the bimolecular gas-phase insertion step SiH2 + RhCl(PF3)2 → Rh(SiH2Cl)(PF3)2 was studied in CCSD(T)//ωB97X-D3(BJ) (remark: the same calculation in ωB97M-V missed its lab check on transition metals' reaction enthalpies), where its ΔH of reaction at 298 K equals -274.7 kJ mol⁻¹.
Within r2SCAN+rVV10, the reaction C-H* + RuO4 → C-(RuO4·H)* at a full inhibitor layer of butyltrihydroxysilane (bound by Si(nBu)(OH)3 → SiC4H11O3* + H*; 2.8 per nm²), less one molecule per cell, on methylated amorphous SiO2 with 2.8 × 10¹⁴ Si-CH3/cm² and 1.4 × 10¹⁴ OH/cm² (SiOCH model) (1.45 nm² cell) (remark: one patch of a glass that a learned potential made; the slab may have a lower form) is found to have a Bader charge on the reacting C atom in the transition state of -0.88 e and a Bader charge on the reacting H atom in the transition state of 0.44 e.
Within HSE06 ΔSCF on r2SCAN geometries, an O atom (neighbours Ga at 1.84 Å (which has 4 O), Zn at 1.84 Å (3 O), Zn at 1.90 Å (4 O); 3.41 Å from the defect) at an O vacancy holding one H (charge +1; as H on metal; the missing O was bonded to 4 Zn; nearest metals Zn at 1.7 Å, Zn at 2.1 Å, Zn at 2.8 Å, Zn at 3.2 Å and Zn at 3.6 Å) in amorphous Ga-Zn-O with Ga:Zn = 1:5 (remark: not checked against measurements; a learned potential made the glass; includes a lasting rearrangement of the glass; without the cell's charged background, about 0.2 eV higher per unit of positive charge) is found to have a ΔEB(O 1s) with respect to the pristine-film O average of 0.68 eV.
V_O in low-density a-InGaZnO4 (5.53 g/cm³) (168-atom sample no. 5) was studied in DD-PBE0 (remark: a learned potential made the glass; not checked against measurements; corrected for the glass's own relaxation), where its effective long-range hopping barrier with the deepest site as energy zero, charge +2 equals 1.60 eV.
The initial uptake of TaCl5 after the inhibitor aniline (100 Pa; a layer with a one-molecule gap in each cell wherever it stays) on clean ruthenium (0001) versus OH-terminated amorphous SiO2 (4.1 OH/nm²) (precursor at 10 Pa) was studied in transition-state theory on optB88-vdW//r2SCAN+rVV10 (no better than guessing on published processes) (remark: r2SCAN+rVV10 missed its lab check on sticking probabilities; first steps on ideal surfaces, not a film's selectivity; one patch of a glass that a learned potential made; the slab has a lower form; this approach missed its lab check on selectivity; uptake on Ru(0001) may be too high), where its decadic logarithm of the uptake rate ratio r(Ru(0001))/r(SiO2) at 250 °C equals 0.0, its decadic logarithm of the uptake rate ratio r(Ru(0001))/r(SiO2) at 400 °C equals 0.1 and its decadic logarithm of the uptake rate ratio r(Ru(0001))/r(SiO2) at 550 °C equals 0.2.
The reaction Si-H + HF → Si-F + H2 of one molecule with one Si-H bond in hydrogenated a-SiC containing 42 atom % H (Si40C44H60 supercell) (at one 1.48 Å bond picked as typical, with the attacked Si bonded to 1 H and 3 C, and the leaving H to 1 Si) was studied in transition-state theory on r2SCAN+rVV10 (remark: not checked against measurements; the glass is a bond-switching model; no tunnelling or back reaction), where its log₁₀ A (pre-exponential factor A in s⁻¹, with zero-point correction, 25 °C) equals 13.2, its log10 of the rate constant in s⁻¹ from the pre-reaction complex at 400 °C equals -1.1, its log10 per-bond rate (s⁻¹, equilibrated with 1 bar of gas, 400 °C) equals -5.1, its log₁₀ A (pre-exponential factor A in s⁻¹, with zero-point correction, 400 °C) equals 12.5, its log10 of the rate constant in s⁻¹ from the pre-reaction complex at 900 °C equals 4.5 and its log10 per-bond rate (s⁻¹, equilibrated with 1 bar of gas, 900 °C) equals -0.4.
A C atom (bonded to 3 H and C; one of 4 alike) of intact adsorbed Si(OEt)4 on OH-terminated m-HfO2(-111) (terminal OH: 2.3 nm⁻², bridging OH: 2.3 nm⁻²) (coverage 0.76 per nm²) was studied in HSE06 ΔSCF on r2SCAN+rVV10 geometries (remark: not checked against measurements), where its core-level C 1s binding-energy shift (relative to C bonded to 3 H and C in gaseous Si(OEt)4) equals -0.69 eV.
Within CCSD(T)//ωB97X-D3(BJ), the gas-phase dissociation SiCl3(NHMe) → SiCl2(NHMe) + Cl (remark: not checked against measurements) is found to have a bond dissociation energy (BDE) at 0 K of 4.77 eV.